DFT results

We ran PET-OMat-S (machine-learned potential) on the (110) surface of AuInSb [F-43m] (11.8 Å film) and found that its specific surface energy is 0.29 J/m².
We ran MS0 on a (100)-oriented tetragonal Li2RaGeSe4 surface [I-42m] (thickness t = 7.0 Å) (remark: doubtful: it includes the strain energy of another functional's geometry) and found that its specific surface energy is 0.36 J/m².
When the (100) surface of K2ThAu2Te4 [C2/m] (8.1 Å film) is calculated with DFT (PBEsol), the specific surface energy is 0.21 J/m².
When the (001) surface of La2Au [Pnma] (4.7 Å film) is calculated with r2SCAN+SOC (remark: doubtful: it includes the strain energy of another functional's geometry), the specific surface energy is 0.74 J/m².
When a (11-20)-oriented trigonal CaGeSeO6 surface [P312] (thickness t = 7.3 Å) is calculated with HSE06 hybrid DFT, the specific surface energy is 1.04 J/m².
We ran HSE06 hybrid DFT on the (100) surface of CdHg2Zn2Te5 [I-4m2] (8.9 Å film) and found that its specific surface energy is 0.19 J/m².
We ran DFT-LDA on a (001)-oriented orthorhombic Ag2PO4 surface [Fddd] (thickness t = 5.9 Å) (remark: doubtful: it includes the strain energy of another functional's geometry) and found that its specific surface energy is 0.80 J/m².
We ran MACE-MPA-0 (machine-learned potential) on a (100)-oriented tetragonal CaFeSn3 surface [I4mm] (thickness t = 9.4 Å) (remark: doubtful: the cells may differ in a second way, such as a distortion that only some of them made, so their differences needn't come from the stated change) and found that its specific surface energy is 0.57 J/m².
We ran mBEEF on a (010)-oriented orthorhombic Ca2LaIr surface [Pnma] (thickness t = 14.4 Å) (remark: doubtful: it includes the strain energy of another functional's geometry) and found that its specific surface energy is 0.53 J/m².
We ran DFT (PBEsol) on a (001)-oriented orthorhombic TiPdSi surface [Pnma] (thickness t = 14.7 Å) and found that its specific surface energy is 2.51 J/m².
When a (100)-oriented tetragonal CoAgAl2 surface [I-4m2] (thickness t = 5.5 Å) is calculated with r2SCAN meta-GGA, the specific surface energy is 1.69 J/m².
When a (10-10)-oriented rhombohedral SrAu4CuGa2 surface [R-3m] (thickness t = 3.8 Å) is calculated with DFT (PBEsol), the specific surface energy is 0.98 J/m².
We ran r2SCAN+D3(BJ)-ATM on a (110)-oriented tetragonal ZrTiAg surface [P4/nmm] (thickness t = 9.8 Å) and found that its specific surface energy is 1.98 J/m².
When a (11-20)-oriented hexagonal ZrAuIn surface [P63mc] (thickness t = 6.9 Å) is calculated with HSE06 hybrid DFT (remark: doubtful: it includes the strain energy of another functional's geometry), the specific surface energy is 1.65 J/m².
When the (110) surface of VWGeSi3 [P4mm] (11.3 Å film) is calculated with r2SCAN+SOC (remark: doubtful: it includes the strain energy of another functional's geometry), the specific surface energy is 2.16 J/m².
We ran r2SCAN meta-GGA on a (010)-oriented monoclinic WP2 surface [C2/m] (thickness t = 9.4 Å) and found that its specific surface energy is 1.88 J/m².
We ran HISS on a (110)-oriented tetragonal ZrRhAu surface [I4mm] (thickness t = 12.1 Å) (remark: doubtful: it includes the strain energy of another functional's geometry) and found that its specific surface energy is 1.54 J/m².
When the (001) surface of HfB [Cmcm] (11.2 Å film) is calculated with HISS (remark: doubtful: it includes the strain energy of another functional's geometry), the specific surface energy is 3.01 J/m².
When a (001)-oriented orthorhombic Au6Ag5Ge surface [Immm] (thickness t = 12.2 Å) is calculated with SG4 (remark: doubtful: it includes the strain energy of another functional's geometry), the specific surface energy is 1.18 J/m².
When a (100)-oriented orthorhombic SrCa5Zn6 surface [Cmmm] (thickness t = 7.8 Å) is calculated with HSE06 hybrid DFT (remark: doubtful: it includes the strain energy of another functional's geometry), the specific surface energy is 0.68 J/m².
When the (100) surface of LuZnSn2 [P4/nmm] (8.5 Å film) is calculated with r2SCAN+SOC, the specific surface energy is 0.91 J/m².
When a (11-20)-oriented rhombohedral Mg2CdZnTe4 surface [R3m] (thickness t = 11.2 Å) is calculated with r2SCAN+SOC (remark: doubtful: it includes the strain energy of another functional's geometry), the specific surface energy is 0.32 J/m².
When a (010)-oriented monoclinic CdZn3Te4 surface [Cm] (thickness t = 8.7 Å) is calculated with CHGNet 0.3.0+D3(BJ) (machine-learned potential), the specific surface energy is 0.28 J/m².
We ran HSEsol on a (11-20)-oriented hexagonal SrPtAs surface [P-6m2] (thickness t = 8.5 Å) (remark: doubtful: it includes the strain energy of another functional's geometry) and found that its specific surface energy is 1.07 J/m².